the gas-phase dissociative electron attachment e⁻ + Sn(tBu)(NMe2) → Sn(tBu) + NMe2⁻ by PBE0-D3(BJ)//ωB97X-D3(BJ) (remark: not checked against measurements) → thermochemical onset at 0 K 2.14 eV